Calculated properties

Q: What does DFT (r2SCAN) give for interstitial Ag in luzonite Ga3AlAs4 (P-43m) (an ordered alloy) (remark: the guest may have taken a host atom's site)?
A: The net atomic charge of Ag from Bader analysis, defect charge state -1 is 0.02 e.